First-principles data

r2SCAN gives PdZn₅(010) surface (space group Cmmm) (t_film = 17.3 Å) a mean nearest-neighbor separation of 2.678 Å, a geometric slab thickness excluding atomic radii of 15.51 Å and a separation of the closest pair of atoms of 2.673 Å.
r2SCAN gives the (110) surface of Ta3Ni2 (space group I4/mmm) (8.9 Å film) a mean nearest-neighbor separation of 2.553 Å, a geometric slab thickness excluding atomic radii of 6.690 Å and a separation of the closest pair of atoms of 2.459 Å.